First-principles data

* rubidium tetrachloroplatinate (P4/mmm, tetragonal): PBEsol shear modulus (Hill average) 7.61 GPa, Young's modulus (Hill average) 19.07 GPa, elastic constant C11 24.14 GPa, elastic constant C12 5.17 GPa, elastic constant C13 8.65 GPa
* Fe$_2$Co$_2$N (P4/mmm), (001) in-plane biaxial strain of +0.8%: LDA net magnetic moment 1.5 μB per atom
* KRbMn2O3 (R-3m): CHGNet 0.3.0 (machine-learned potential) (remark: not the ground state) volume 27 Å³ per atom
* K$_3$RbNa$_4$Se$_4$ (P$\bar{4}$3m): PBEsol density 2.614 g/cm³, mean distance to the nearest neighbour 3.139 Å, lattice constant a 7.293 Å, mean distance from the Se site to its 8 nearest neighbours 3.158 Å
* Y2Sc4AlN7 (I4mm): PBEsol formation energy -1.8 eV per atom
* CsCl-type CuPd: PBE (remark: doubtful) density of states within about 0.4 eV of the Fermi level 0.659 states/eV per atom
* AlB3N4 (P-6m2): LDA calculated smallest direct gap 3.393 eV
* Al6AsP2Sb3 (Cm), +1.6% uniaxial strain along [001], other dimensions held: optB88-vdW calculated smallest direct gap 0.351 eV
* Ca$_2$SbTaO$_6$ (I4/m): r2SCAN+D3(BJ) volume 13 Å³ per atom
* HfNbO4 (Pc): PBEsol formation energy -3.1 eV per atom
* NbP (I41md), +1.5% biaxial strain in the (110) plane, other dimensions held: PBEsol mean distance to the nearest neighbour 2.531 Å, shortest distance from P to its first shell of neighbours 2.531 Å, longest distance from P to its first shell of neighbours 2.564 Å
* ZrTaNbN3 (Amm2), -1.5% uniaxial strain along [100]: PET-OMat-S (machine-learned potential) energy relative to the unstrained cell 3.682 meV/atom, uniaxial stress, positive in tension -7.122 GPa
* ZrWSi4 (C2/m): PBE density 7.042 g/cm³, mean distance to the nearest neighbour 2.660 Å, lattice constant a 8.814 Å, lattice constant b 3.268 Å, lattice constant c 6.811 Å, β of the conventional cell 111.4 °
* ScBi$_2$AlO$_6$ (R3), (0001) in-plane biaxial strain of +1%: PBEsol volume 12 Å³ per atom
* TaWN2 (P3m1): PBE density of states within about 0.2 eV of the Fermi level 0.619 states/eV per atom
* monoclinic NiP2 (C2/c): r2SCAN formation energy -0.4 eV per atom [expt.: formation enthalpy = -129.3 kJ/mol (298 K, relative to white phosphorus)]